We ran HISS on a Si dangling bond (backed by three C) with N in place of the Si near the interface of SiO2 on the polar faces of 4H-SiC (model 2) (0.8 Å into the 4H-SiC from interface 1, the Si face, (0001), of 4H-SiC against SiO2) (remark: one site in one model; not checked against measurements) and found that its passivation reaction energy (negative if exothermic) exchanging atoms with N2 molecules and Si (Fermi level at mid-gap of 4H-SiC) is 3.33 eV.